Computed values

We ran DFT (r2SCAN) on mercury(II) tungstate (space group C2/c) and found that its ΔH_f is -1.71 eV atom⁻¹. In the lab, it shows a formation enthalpy of -1.62 eV/atom (298 K).